crystal, symmetry, functional, result
tetragonal As2Si2TiV, #99, DFT-r2SCAN, average volume of titanium atoms by Bader partitioning 9.7 Å3; average volume of vanadium atoms by Bader partitioning 10.0 Å3; average volume of silicon atoms by Bader partitioning 15.4 Å3; average volume of arsenic atoms by Bader partitioning 19.6 Å3
tetragonal CaMo2O8Y, #82, r2SCAN+U, C11 207 GPa; C12 107 GPa; C13 57.7 GPa; C33 159 GPa; C44 35.5 GPa; C66 32.0 GPa
monoclinic C14H20N4S, #4, r2SCAN+rVV10, hull distance 169 meV/atom; crystal binding energy relative to isolated atoms 4.60 eV per atom; density 1.35 g/cm³
clinopyroxene CaGe2O6Zn, #15, DFT-r2SCAN, C11 204 GPa; C12 74.2 GPa; C13 77.8 GPa; C22 142 GPa; C23 74.2 GPa; C33 213 GPa
orthorhombic Co4GeY, #65, DFT-r2SCAN, "plasma frequency ωp 2.96 eV; RMS Fermi velocity 2.95 ×10⁵ m/s; ρλ 17.9 ×10⁻¹⁶ Ω m²; minimum plasma frequency 2.91 eV; ωp,max 3.04 eV; electrical resistivity times electron mean free path (ρ·λ) for transport along the best axis 17.1 ×10⁻¹⁶ Ω m²"
orthorhombic Cu5InZn7, #44, DFT-r2SCAN, σ_abs/V for a small spherical nanoparticle in water at λ = 400–700 nm 8.4 μm²/μm³; σ_abs/V for a small spherical nanoparticle in water at λ = 700–1350 nm 1.6 μm²/μm³
Hg2ReF6, Cmmm, r2SCAN+rVV10, E_f -1.9 eV per atom
monoclinic MnNi4V, #12, DFT-r2SCAN, product of resistivity and electron mean free path along the least favourable axis 13.2 ×10⁻¹⁶ Ω m²; spin polarization of the current 18 %
orthorhombic Ni2ScZr, #38, DFT-r2SCAN, mean net atomic charge of Sc from Bader analysis 1.50 e; mean net atomic charge of Zr from Bader analysis 1.37 e; mean net atomic charge of Ni from Bader analysis -1.44 e
hexagonal Br3CsV, #194, r2SCAN+U+rVV10, mean net atomic charge of Cs from Bader analysis 0.86 e; mean net atomic charge of V from Bader analysis 1.33 e; mean net atomic charge of Br from Bader analysis -0.73 e
K2Cu2GeBr6, C2/m, DFT-HSE06, calculated minimum direct band gap 2.70 eV; calculated electronic band gap Eg with SOC included 2.51 eV
tetragonal Ag3Zr4, #139, DFT-r2SCAN, cell volume per atom 21 Å³/atom
cubic double perovskite barium magnesium rhenium oxide, -, DFT-r2SCAN, R(450 nm) 19 %; R(550 nm) 15 %; R(633 nm) 13 %; R(650 nm) 13 %
tetragonal Ge2PdYZn, #119, DFT-r2SCAN, Ge 4s electron count per atom (filled states) 1.4; centre of gravity of the occupied Ge 4s states with respect to the Fermi energy -9.64 eV; Ge 4p electron count per atom (filled states) 3.3; centre of gravity of the occupied Ge 4p states with respect to the Fermi energy -3.77 eV
hexagonal Ge3O9TiTl2, #176, DFT-r2SCAN, electric field gradient Vzz at Tl 11.4 ×10²¹ V/m²; asymmetry parameter η of the Tl EFG tensor 0.00; electric field gradient Vzz at Ti -1.07 ×10²¹ V/m²; asymmetry parameter η of the Ti EFG tensor 0.00; abs(CQ) for Ti 6.38 MHz; highest NQR transition frequency for Ti 1.37 MHz
trigonal CaPa2S6, #162, r2SCAN+rVV10, hull distance 58 meV/atom; crystal binding energy relative to isolated atoms 5.70 eV per atom; density 4.76 g/cm³; E_form (SOC) -1.893 eV per atom